Simulation summary

* SiO2 (amorphous, 4.1 surface OH per nm²), O atom (in a molecule with no bond to the surface; bonded to C; accepting an H bond from O) of intact adsorbed CF3COOH, coverage 0.69 per nm²: r²SCAN ΔSCF on r²SCAN+rVV10 geometries (remark: its lab check passed, but had no case like this; one small patch, and a learned potential made the glass; the surface is metastable, as it has a lower form) O 1s core-electron binding energy (CEBE) from the adsorbate-free substrate's vacuum level on a scale anchored to one measured line 538.78 eV, O 1s CLS relative to the substrate component 0.57 eV, O 1s core-level shift excluding final-state screening, relative to the same line of the substrate 0.36 eV, final-state relaxation term in BE(O 1s) − BE(substrate O 1s) 0.21 eV
* clean Mo(110), O atom (in C5MoO5; bonded to C, and to 2 Mo of the surface) of the adsorbed product of the step Mo(CO)6 → Mo(CO)5* + CO*, coverage 0.89 per nm²: r²SCAN ΔSCF on r²SCAN+rVV10 geometries (remark: its lab check passed, but had no case like this; the product may have lower forms) EB(O 1s) (EF = 0, calibrated to one experimental line) 531.25 eV
* (0001) face of beta-Si3N4 bearing 6.0 NH2 and 6.0 NH species per square nanometre, O atom (bonded to C and Al; accepting 2 H bonds from N) of intact adsorbed AlMe2(OiPr), coverage 0.67 per nm²: r²SCAN ΔSCF on r²SCAN+rVV10 geometries (remark: its lab check passed, but had no case like this) O 1s core-electron binding energy (CEBE) from the adsorbate-free substrate's vacuum level on a scale anchored to one measured line 534.63 eV
* clean α-Al2O3(0001), surface O atom (bonded to H and 3 Al; donating an H bond to O; 0.1 Å below the adsorbate-free surface's top heavy atom) beside reacted CF3COOH (split into C2F3O2 (on Al) and H (on O)), coverage 0.73 per nm²: r²SCAN ΔSCF on r²SCAN+rVV10 geometries (remark: its lab check passed, but had no case like this; other products may be lower) O 1s core-electron binding energy (CEBE) from the adsorbate-free substrate's vacuum level on a scale anchored to one measured line 537.58 eV, O 1s CLS relative to the substrate component 2.24 eV, O 1s core-level shift excluding final-state screening, relative to the same line of the substrate 1.49 eV, final-state relaxation term in BE(O 1s) − BE(substrate O 1s) 0.75 eV